First-principles data

TaRu3Ge2 (P4/mmm), (101) surface, 11.4 Å film / rev-vdW-DF2 / DOS within ~0.2 eV of EF: 0.536 states/eV per atom
Bi2Te2Se (P21/m), (001) surface, 11.9 Å film / LDA / electron affinity (EA): 4.33 eV
CdNi3O4 (Pm-3n) / revTPSS / DOS within ~0.4 eV of EF: 0.368 states/eV per atom
NaCdSbS3 (C2/c), neutral S vacancy (4-fold site), 24-atom cell / r2SCAN / maximum atomic displacement in the host lattice: 0.659 Å
hP12-tungsten diboride, Al atom occupying a B lattice site (site 2 of 3), 1 of 32 replaced / vdW-DF3-opt1 / DOS within ~0.4 eV of EF: 0.284 states/eV per atom
C15 NbCo2 (Fd-3m), Pb atom occupying a Co lattice site, 1 of 16 replaced / LDA / DOS within ~0.4 eV of EF: 1.482 states/eV per atom
cubic perovskite barium stannate, Ca atom occupying a Sn lattice site, 1 of 8 replaced / OFR2 (remark: doubtful: the moment doesn't fit the electron count, so bands are partly filled on this k-mesh) / total spin magnetic moment of the cell: 1.063 μB / largest atomic spin magnetic moment: 0.056 μB
Cu2O (Cmcm), (100) surface, 7.4 Å film / PBEsol / ionization energy: 5.34 eV [experimental value: Cu2O (Pn-3m): ionisation energy = 5.15 eV (photoemission threshold)]
Co4 Sb2 Sc1 (P42/mnm) / r2SCAN / DOS within ~0.4 eV of EF: 0.648 states/eV per atom / near-EF spin polarization: -53.03 % / largest atomic spin magnetic moment: 1.646 μB
PrB4 (P4/mbm), (100) surface, 7.1 Å film / PBEsol / magnetic moment per atom: 0.40 μB/atom
cadmium stannate (Cd2SnO4) (C2/m), (110) face, t_film = 12.5 Å / PBEsol (remark: doubtful: the cells may differ in a second way, such as a distortion that only some of them made, so their differences needn't come from the stated change) / surface energy per unit area: 0.54 J/m^2
TaVO5 (Pnma), Pb substituting for V, 1 in 4 / MS-PBEl / total spin magnetic moment of the cell: 1 μB / largest atomic spin magnetic moment: 0.642 μB
C4 Nb1 Ta2 V1 (I-4m2), neutral C vacancy (next to 1 Nb, 3 Ta and 2 V), 32-atom supercell / r2SCAN / DOS within ~0.4 eV of EF: 0.426 states/eV per atom
Ir1 Pd2 Sn4(10-11) surface (R-3m), t_film = 10.8 Å / vdW-DF2 / work function: 4.56 eV
Ir1 O12 Ru1 Sr8 (R-3) / r2SCAN / formation energy: -2.58 eV/atom
Al2 Ir2 Ni1 Zn1 Zr3 (Cm), Ta atom occupying a Zr lattice site (site 1 of 2), 1 of 9 replaced / MS-B86bl (remark: doubtful: it includes the strain energy of another functional's geometry) / substitution energy E_sub: 0.92 eV
In3 Ti2(110) surface (P4/m), t_film = 9.5 Å / mBEEF (remark: doubtful: it includes the strain energy of another functional's geometry) / surface energy per unit area: 1.28 J/m^2
Nb4 Ta1(001) surface (I4/m), t_film = 6.5 Å / PBEsol / DOS within ~0.2 eV of EF: 1.560 states/eV per atom
magnesium hafnate (MgHfO3) (R-3) / mTASK / CBM effective mass: 2.37 m0
Cl2 Pt1 Te1, 2D slab / r2SCAN / cell parameter a: 4.081 Å / lattice parameter b: 6.783 Å / vertical distance between the top and bottom atoms: 6.453 Å
Ag2 Ca3 Mg1(101) surface (P4/mmm), t_film = 10.4 Å / vdW-DF-cx / DOS within ~0.2 eV of EF: 0.719 states/eV per atom
ε1-copper germanide(100) surface, t_film = 8.3 Å / WC / DOS within ~0.2 eV of EF: 0.265 states/eV per atom
RbLiCrO4 (P63), Hg substituting for Li, 1 in 6 / vdW-DF2 / calculated widest DOS gap near the Fermi level EF: 1.859 eV / calculated HOMO-LUMO energy gap ΔEHL: 0.213 eV
Ge1 Ni1 Rh2(110) surface (Fm-3m), t_film = 8.3 Å / r2SCAN / magnetic moment per atom: 0.44 μB/atom
Co4 Ni1 (C2/m) / vdW-DF2 / DOS within ~0.2 eV of EF: 1.088 states/eV per atom / near-EF spin polarization: -74.26 % / largest atomic spin magnetic moment: 1.609 μB
Co3Sn4 (R-3m), (0001) surface, 8.8 Å film / r2SCAN+rVV10 / DOS within ~0.2 eV of EF: 0.709 states/eV per atom
Co1 Ge1 Mn1 (P63/mmc) / HISS / calculated energy band gap: 0.00 eV
Al2 In1 Se3 (C2/m) / SevenNet-0+D3(BJ) (machine-learned potential) / compression modulus: 26 GPa
Mg6 S8 Zr1 (I4/mmm), P atom occupying a S lattice site (6-fold site), 1 of 16 replaced / DD-PBE0 / calculated HOMO-LUMO energy gap ΔEHL: 0.000 eV
Bi2 Ge1 Te4 (R-3m), Ta atom occupying a Ge lattice site, 1 of 4 replaced / r2SCAN+rVV10 / substitution energy E_sub: 1.12 eV
Cl1 Mn1 O3 Sr2(100) surface (P4/nmm), t_film = 3.9 Å / PBEsol / DOS within ~0.2 eV of EF: 0.235 states/eV per atom / near-EF spin polarization: 100 %
AuCuSnBi (P3m1) / PET-MAD-S 1.6 (machine-learned potential) / single-crystal elastic constant C44: 25.55 GPa / Poisson's ratio (Hill): 0.358 / longitudinal wave speed cL in a polycrystal: 3.244 km/s / vt (polycrystal): 1.527 km/s / θD^el: 182.4 K